## cubic SnNb$_{3}$, (1 1 1) surface
r2SCAN meta-GGA results
vacuum work function: 3.93 eV

## ScPtZn$_{2}$ intermetallic [Pmmn], (0 2 1) surface
r2SCAN meta-GGA results
vacuum work function: 4.15 eV

## Mg$_{4}$Ag$_{3}$Sn intermetallic [Im$\bar{3}$m], (2 1 1) surface
r2SCAN meta-GGA results
vacuum work function: 3.96 eV

## potassium zirconium sulfide (KZrS$_{2}$) [R$\bar{3}$m], (0001) surface
r2SCAN+rVV10 results
vacuum work function: 2.28 eV

## zirconium beryllium phosphide (Zr$_{3}$BeP$_{2}$) [Pnma], (0 0 1) surface
r2SCAN+rVV10 results
vacuum work function: 4.06 eV

## yttrium nitride (Y$_{4}$N$_{3}$) [C2/m], (2 0 1) surface
r2SCAN meta-GGA results
vacuum work function: 2.81 eV

## MgCoAl2 [Cmcm], (010) surface, no spin
r2SCAN meta-GGA results
vacuum work function: 3.08 eV

## platinum bismuth telluride (Pt$_{2}$Bi$_{3}$Te) [P$\bar{3}$m1], (0001) surface
r2SCAN+D4 results
vacuum work function: 4.05 eV

## ErPdGa$_{2}$ intermetallic [Cmcm], (1 1 2) surface
r2SCAN meta-GGA results
vacuum work function: 4.06 eV

## face-centered cubic La, (1 1 1) surface
r2SCAN meta-GGA results
vacuum work function: 3.23 eV
lab value: La (α, hexagonal, P63/mmc): work function 3.5 eV

## CaSmGa intermetallic [P6$_{3}$/mmc], (0001) surface
r2SCAN meta-GGA results
vacuum work function: 2.49 eV

## W$_{11}$Al$_{4}$ intermetallic [P$\bar{1}$], (0 3 2) surface
r2SCAN meta-GGA results
vacuum work function: 4.82 eV